DFT results

Task: estimate the DFT (PBEsol) result for I4 Na2 Sr1 (space group #12).
Answer: hole mass (harmonic mean over directions) 1.697 m_e, shear modulus (Hill average) 4.99 GPa, Young's modulus (Hill average) 13.18 GPa, Poisson's ratio (Hill average) 0.321 and longitudinal speed of sound in a polycrystal 2.208 km/s

Q: What does HSE06 hybrid DFT give for Al4 Sc1 Ti1 (space group #216)?
A: The Poisson's ratio (Hill average) is 0.169, the longitudinal speed of sound in a polycrystal is 8.311 km/s, the transverse speed of sound in a polycrystal is 5.243 km/s and the elastic Debye temperature is 669.7 K.